Computed values

Task: estimate the DFT-r2SCAN result for monoclinic GdCaBaSbO6 (C2/c).
Answer: net magnetization 0.00 μB per atom

Q: What does DFT-r2SCAN give for YNi4Pd8 (I4/mmm)?
A: The net magnetization is 0.37 μB per atom.

Task: estimate the DFT-r2SCAN result for monoclinic calcium europium zirconium oxide Ca3EuZr4O12 (Pm).
Answer: net magnetization 0.35 μB per atom

Q: What does DFT-r2SCAN give for monoclinic sodium cerium yttrium sulfide Na3Ce2YS6 (C2/m)?
A: The net magnetization is 0.17 μB per atom.

Q: What does DFT-r2SCAN give for Ti2Pd5Au (Pbam)?
A: The net magnetization is 0.00 μB per atom.

Q: What does DFT-r2SCAN give for pentlandite-type FeCo8S8?
A: The net magnetization is 0.06 μB per atom.

Q: What does r2SCAN+rVV10 give for monoclinic Au2Cs6I2Br (C2/m)?
A: The net magnetization is 0.09 μB per atom.

Q: What does r2SCAN+rVV10 give for monoclinic thallium silver uranium selenide Tl3AgU2Se6 (C2/m)?
A: The net magnetization is 0.33 μB per atom.

Task: estimate the DFT-r2SCAN result for monoclinic barium strontium niobium oxide Ba2SrNbO6 (P21/c).
Answer: net magnetization 0.10 μB per atom

Task: estimate the DFT-r2SCAN result for hexagonal VMnGa intermetallic (P63/mmc).
Answer: net magnetization 0.55 μB per atom

Task: estimate the DFT-r2SCAN result for tetragonal La2ScMg intermetallic (P4mm).
Answer: net magnetization 0.00 μB per atom

Q: What does r2SCAN+rVV10 give for C6H8N2NiO4S (Cmcm)?
A: The net magnetization is 0.00 μB per atom.

Q: What does DFT-r2SCAN give for V6MnIn (Pm-3)?
A: The net magnetization is 0.05 μB per atom.

Q: What does DFT-r2SCAN give for Mn2CrGa (P4/mmm)?
A: The net magnetization is 1.04 μB per atom.

Q: What does r2SCAN+rVV10 give for tetragonal cesium protactinium selenide Cs4PaSe4 (I-42m)?
A: The net magnetization is 0.11 μB per atom.

Q: What does DFT-r2SCAN give for hexagonal LaFe2Ga9 intermetallic (P6/mmm)?
A: The net magnetization is 0.00 μB per atom.